DFT (r2SCAN) predicts that Ti3GeN4O2 [P1] has an average bond length from Ti to its 4 closest atoms of 1.886 Å.
DFT (r2SCAN) gives Sc2Ti2O7 [C2/m] an average bond length from Ti to its 4 closest atoms of 1.841 Å.